| Crystal | System | Functional | Remark | Result |
|---|---|---|---|---|
| TiN(100) (clean surface) | reaction Mo(cht)(CO)3 → Mo(cht)(CO)2* + CO* (and then CO leaves to the gas; Mo(cht)(CO)3 = tricarbonyl(cycloheptatriene)molybdenum) at a full inhibitor layer of ethanol (bound by EtOH → C2H5O* + ½ H2; 6.7 per nm²), 1.78 nm² cell | optB88-vdW//r²SCAN+rVV10 | not checked against measurements | reaction energy (from the separated reactants to the adsorbed products) 1.15 eV; reaction energy (from the separated reactants to the separated products) 1.40 eV |
| amorphous HfO2 with 6.7 OH per 100 Å² of surface | reaction O-H* + ZrCp(NMe2)3 → O-Zr(C5H5)(NMe2)2* + HNMe2 (ZrCp(NMe2)3 = (cyclopentadienyl)tris(dimethylamido)zirconium) at a full inhibitor layer of aniline (bound by aniline + OH* → C6H6N* + H2O; 4.2 per nm²), 1.19 nm² cell | rev-vdW-DF2//r²SCAN+rVV10 | not checked against measurements; a surface atom is drawn up, over an unknown barrier; one patch of a glass that a learned potential made | reaction energy (from the separated reactants to the adsorbed products) 1.23 eV; reaction energy (from the separated reactants to the separated products) 0.79 eV |
| amorphous WO3 slab with a surface OH density of 4.1 per nm², modeling the native oxide on tungsten | reaction O-[C6H11]* + MoO2Cl2 → O-MoOCl2(O[C6H11])* at a full inhibitor layer of 3-hexyne (bound by hexyne + H* → C6H11*; 2.7 per nm²), 1.46 nm² cell | optB88-vdW//r²SCAN+rVV10 | not checked against measurements; a surface atom is drawn up, over an unknown barrier; one patch of a glass that a learned potential made | reaction energy (from the separated reactants to the adsorbed products) 0.58 eV |
| amorphous Si3N4 with 4.3 NH2 and 4.3 NH per nm², carrying the product of N-H* + Ru(EtCp)(NC4H4) → N-Ru(EtCp)* + pyrrole | reaction Ru(EtCp)* + H2 → RuH* + EtCpH, 1.16 nm² cell | HSE06-D3(BJ)//r²SCAN+rVV10 | not checked against measurements; its edge-sharing tetrahedra may be unusually reactive; one patch of a glass that a learned potential made; the precursor's own reaction is doubtful; the slab has a lower form | reaction energy (from the separated reactants to the adsorbed products) 0.58 eV; reaction energy (from the separated reactants to the separated products) 2.96 eV; reaction energy (from the separated reactants to the separated products, with the surface annealed) 2.55 eV; desorption energy of the gaseous product 2.38 eV |
| model native oxide of Mo: a-MoO3, 4.1 OH nm⁻² | reaction O-H* + Hf(MeCp)2Me2 → O-Hf(MeCp)Me2* + MeCpH (Hf(MeCp)2Me2 = dimethylbis(methylcyclopentadienyl)hafnium), 1.46 nm² cell | r²SCAN+rVV10 | not checked against measurements; one patch of a glass that a learned potential made | reaction energy (from the separated reactants to the separated products) -0.78 eV |
| clean Cu(111) surface | reaction Ru(PhEt)(Et-chd) → Ru(Et-chd)* + PhEt* (Ru(PhEt)(Et-chd) = (1-ethyl-1,4-cyclohexadiene)(ethylbenzene)ruthenium) at a full inhibitor layer of aniline (bound by aniline → C6H6N* + ½ H2; 5.4 per nm²), 1.48 nm² cell | r²SCAN+rVV10 | not checked against measurements; a surface atom is drawn up, over an unknown barrier | reaction energy (from the separated reactants to the adsorbed products) 1.75 eV |
| a-SiO2 with a Si-CH3 coverage of 4.1 nm⁻² | reaction Ru(PhEt)(Et-chd) → Ru(PhEt)* + Et-chd (Ru(PhEt)(Et-chd) = (1-ethyl-1,4-cyclohexadiene)(ethylbenzene)ruthenium), 1.45 nm² cell | optB88-vdW//r²SCAN+rVV10 | not checked against measurements; may include the release of crowding strain; one patch of a glass that a learned potential made; the slab may have a lower form | reaction energy (from the separated reactants to the separated products) 2.39 eV |
| bare Ru(0001) | reaction Ru(tmm)(CO)3 → C7H5O3Ru* + H* (by C-H scission; Ru(tmm)(CO)3 = tricarbonyl(trimethylenemethane)ruthenium) at a full inhibitor layer of (dimethylamino)dimethyl(octyl)silane (bound by SiMe2(nOct)(NMe2) → SiC12H28N* + ½ H2; 1.9 per nm²), 1.57 nm² cell | rev-vdW-DF2//r²SCAN+rVV10 | not checked against measurements; no path to this product was searched | reaction energy (from the separated reactants to the adsorbed products) -0.63 eV |
| clean W(110) surface | reaction AlMe2(OiPr) → AlC4H10O* + CH3* (AlMe2(OiPr) = isopropoxodimethylaluminium) at a full inhibitor layer of butanethiol (bound by BuSH → C4H9S* + ½ H2; 6.1 per nm²), less one molecule per cell,, 1.48 nm² cell | rev-vdW-DF2//r²SCAN+rVV10 | not checked against measurements; the inhibitors move aside, over an unknown barrier; the reference layer relaxed to a lower form | reaction energy (from the separated reactants to the adsorbed products) -0.24 eV |
| Si(110):H with one Si–H bond per top-layer atom | reaction Si-H* + GeCl4 → Si-GeCl3* + HCl, 1.25 nm² cell | r²SCAN+rVV10 | not checked against measurements | reaction energy (from the separated reactants to the adsorbed products) -0.19 eV; reaction energy (from the separated reactants to the separated products) 0.07 eV; desorption energy of the gaseous product 0.25 eV |
| bare Mo(110) | reaction MoO2Cl2 → MoO2Cl* + Cl* at a full inhibitor layer of phenylphosphonic acid (bound by PhPO3H2 → PC6H6O3* + ½ H2; 2.0 per nm²), less one molecule per cell,, 1.54 nm² cell | r²SCAN+rVV10 | not checked against measurements | reaction energy (from the separated reactants to the adsorbed products) -5.27 eV |
| bare cubic TaN(100), distorted | reaction MoO2Cl2 → MoO2Cl* + Cl* at a full inhibitor layer of (dimethylamino)trimethylsilane (bound by SiMe3(NMe2) → SiC5H14N* + ½ H2; 1.9 per nm²), 1.54 nm² cell | r²SCAN+rVV10 | not checked against measurements; its electronic state is in doubt; the ideal slab's distortion is peculiar to this cell | reaction energy (from the separated reactants to the adsorbed products) -6.26 eV |